{"formula": "CoGd5Sb2", "sg": "#62", "xc": "r2SCAN+rVV10", "mean net atomic charge of Gd from Bader analysis [e]": 1.15, "mean net atomic charge of Co from Bader analysis [e]": -2.02, "mean net atomic charge of Sb from Bader analysis [e]": -1.86}
{"formula": "AlIr2ZrLa", "sg": "#119", "xc": "DFT-r2SCAN", "mean net atomic charge of La from Bader analysis [e]": 1.56, "mean net atomic charge of Zr from Bader analysis [e]": 1.52, "mean net atomic charge of Ir from Bader analysis [e]": -2.37, "mean net atomic charge of Al from Bader analysis [e]": 1.65}